Simulation summary

LC-ωPBE-D3(BJ)/SMD//B3LYP-D4 run on H2SO4-facilitated splitting of the Si–N linkage of Si(OH)3-NHSiH3 (a molecular model of silicon nitride) by water in aqueous media, 3 additional explicit water molecules, 1 M preassociated etchant, associative pathway (remark: this method missed its lab check; ωB97M-V's Si-N barriers are far below those from measured etch rates) finished: effective activation Gibbs energy at 25 °C (maximum rise above the lowest preceding minimum, reactants included) = 28.3 kJ mol⁻¹, per-bond log10 TST rate (rate in s⁻¹) for 1 M preassociated etchant at T = 25 °C = 7.8
HSE06-D3(BJ)//r2SCAN+rVV10 run on slab of Si(110) whose top-layer atoms are each capped with one H, etch step (*Si)(*SiH)2SiF + HCl(g) → (*SiH)2SiClF + *SiH (HCl breaking the Si-Si back bond), 1.25 nm² slab model (remark: r2SCAN+rVV10 missed its lab check on barriers) finished: forward barrier from the adsorbed state = 2.16 eV, TS energy relative to isolated reactants = 1.91 eV, reverse barrier height = 2.46 eV
r2SCAN on r2SCAN+rVV10 geometries run on H/Si0.5Ge0.5(100)-(2×1) with two H per dimer, one on each atom, O atom (in CH3O2; bonded to H and C) of reacted HCOOH (turned into CH3O2 (with H from the slab, on Si)), θ = 0.82 nm⁻² (remark: one random arrangement of the alloy; other products may be lower) finished: ground-state partial charge on O from Bader analysis = -1.16 e, QTAIM charge of O in the presence of the core hole, including the hole's charge = -0.74 e, increase in the adsorbate's Bader electron population with the core hole (an overestimate of the charge transfer) = 0.18
scalar-relativistic MP2 run on chromium–niobium neutral-atom pair in isolation, b = 0 trajectory on the lowest electronic state found, as a function of relative translational energy (remark: not checked against measurements; far from CCSD(T), as second order isn't enough) finished: apsis of the collision at 10 eV = 1.292 angstrom, apsis of the collision at 30 eV = 1.176 angstrom
CCSD(T) with measured sublimation enthalpies and rev-vdW-DF2's formation energy of the solid run on the reaction Pt(CH3)2(cod)(g) + 2 SiH3Cl(g) → PtSi(s) + SiCl2(g) + 4 C2H2(g) + 5 H2(g) + 2 CH3(g), cod: 1,5-cyclooctadiene finished: change in enthalpy on reaction, ΔH, at 298 K = 11.06 eV
scalar-relativistic Hartree-Fock run on iron–lead neutral-atom pair in isolation, most stable electronic state found, E = 0 for the dissociated atoms (remark: not checked against measurements) finished: interatomic potential at 0.8 Å = 482.1 eV, interatomic potential at 0.9 Å = 303.3 eV
r2SCAN+rVV10 run on surface-chlorinated monoclinic HfO2(-111) (Cl coverage: 9.2 atoms/nm²), reaction HfBr3* + Cl* → Hf vacancy + HfClBr3(g) at a top Hf atom (originally bonded to 4 O and 3 Cl), A = 1.31 nm² per surface cell (remark: not checked against measurements; includes the strain of a crowded layer; may include a rearrangement of the surface) finished: ΔE_des of the etch product = 1.51 eV
PBEsol run on S solute at the Σ9(114)[1-10] STGB in fcc Rh, area per solute atom of 1.23 nm² (remark: only its sign in r2SCAN was checked against measurements; the fracture surfaces are metastable) finished: Rice-Wang strengthening energy per solute atom (positive = strengthening, negative = embrittling), solute left at its as-cleaved site = -1.80 eV
r2SCAN run on amorphous oxide with a metal composition of In:Ga:Zn = 2:2:1, O atom (bonded to 2 In, 1 Ga and 1 Zn; 2.51 Å from the defect) at interstitial H (charge -1; as H on metal; nearest metals In at 1.9 Å, In at 2.0 Å, Ga at 2.8 Å, Ga at 3.0 Å and In at 3.3 Å) (remark: such values missed their lab check; a learned potential made the glass; usually not the lowest form at this charge) finished: ¹⁷O C_Q = 2.37 MHz, η (EFG) = 0.32
transition-state theory with Eckart tunneling on PBE0-D3(BJ)//ωB97X-D3(BJ) run on the gas-phase reaction SiCl3(CH2CH2CH3) + Si(OH)3(Si(OH)3) → Si(OH)3(SiCl2(CH2CH2CH3)) + SiCl(OH)3, second reactant: a molecular model of an oxygen vacancy, which is an Si-Si bond; surface modeled: silica (remark: not checked against measurements; another of the model's groups binds in the highest saddle, which may lie too low) finished: log₁₀ of the rate coefficient in cm³ molecule⁻¹ s⁻¹ at 100 °C in the high-pressure limit = -45.6, log₁₀ of the rate coefficient in cm³ molecule⁻¹ s⁻¹ at 200 °C in the high-pressure limit = -39.7, log₁₀ of the rate coefficient in cm³ molecule⁻¹ s⁻¹ at 300 °C in the high-pressure limit = -35.8, log₁₀ of the rate coefficient in cm³ molecule⁻¹ s⁻¹ at 400 °C in the high-pressure limit = -33.1
rev-vdW-DF2 run on Al(CH3CH(CH2)CH3)(acac) adsorbed on Al/Rh-terminated RhAl(110), acac: acetylacetonate finished: adsorbate Al–O bond length = 1.88 angstrom, r_max(C–O), adsorbate-internal bonds = 1.45 angstrom
HSE06 run on threefold-coordinated Ga atom with one dangling bond and three N neighbours, near the interface between SiO2 and the polar faces of Al0.25Ga0.75N, in Al0.25Ga0.75N, 0.6 Å from the metal-polar Al0.25Ga0.75N(0001)/SiO2 interface (no. 1) (remark: one site in one model; this method failed its lab check on Si and SiC) finished: trap energy E_T − E_V for the +1/0 transition, with respect to the Al0.25Ga0.75N valence band = 3.08 eV